Calculated properties

crystal; system; theory; remark; O 1s binding energy shift without final-state effects, relative to the O average in the defect-free film [eV]; initial-state ΔBE(O 1s) vs. the same atom without the defect [eV]
amorphous InGaZnO4 of low density (5.24 g/cm³); "O atom (bonded to 1 Ga and 3 Zn; 3.20 Å from the defect) at an O vacancy (charge 0; the missing O was bonded to 1 Ga and 2 Zn; nearest metals Zn at 1.4 Å, Zn at 1.6 Å, Ga at 1.6 Å, Zn at 3.5 Å and Ga at 3.6 Å)"; r2SCAN; "not checked against measurements; a learned potential made the glass; with the core hole its sign may differ"; 0.26; -0.01